crystal  space group  experiment  theory  formation energy [eV per atom]
Hf3 Na1 Pd5  No. 129  -  r²SCAN+rVV10  -0.66
ordered Sr₀.₁₂₅Ca₀.₈₇₅O  No. 225  -  r²SCAN+rVV10  -3.23
Cr2 Si2 Th1  No. 139  -  DFT-PBE  -0.47
La1 Li1 Te2  No. 166  -  r²SCAN+rVV10  -1.59
B2 Ce1 Ir2  No. 139  -  DFT (LDA)  -0.60
Cs2TeI4  P4/mmm  -  r²SCAN+rVV10  -1.07
Cd1 Sm1 Sn1  No. 194  -  DFT-r2SCAN  -0.65
ThOsIrP2  P4/nmm  -  DFT-r2SCAN  -1.06
layered antiperovskite Li7O2Br3  I4/mmm  -  DFT-r2SCAN  -1.84
Ca3NCl3  Pm-3m  -  r²SCAN+rVV10  -2.13
Cu2 La1 Ni2 Th1  No. 44  -  DFT-r2SCAN  -0.25
Nb6 Sn6 Th1  No. 191  -  DFT-r2SCAN  -0.35
Ba1 Cd1 O2  No. 62  -  DFT-r2SCAN  -2.05
H1 Se1 Zr2  No. 156  -  BEEF-vdW  -0.68
Ba1 Hg1 Pd1  No. 194  -  DFT-r2SCAN  -0.64
HgGa3Te2  P3m1  -  r²SCAN+rVV10  -0.13
Ba1 H1 Mg1 Sb1  No. 156  -  r²SCAN+rVV10  -0.92
Li3 Mg2 Sb1 Te2  No. 156  -  DFT-r2SCAN  -0.97
F6 Ga1 Rh1  No. 148  -  DFT-HSE06  -2.28
Al2 S4 Sr1  No. 122  -  DFT-r2SCAN  -1.61
Ge1 Mg2 Se4  No. 82  -  r²SCAN+rVV10  -0.92
tetragonal PtS  -  formation enthalpy -20.18 kcal/mol (298 K)  r²SCAN+rVV10  -0.52
Cd1 Lu2 Se4  No. 13  -  r²SCAN+rVV10  -1.67
Na3Mg2Al2F13  Cm  -  DFT-r2SCAN  -3.57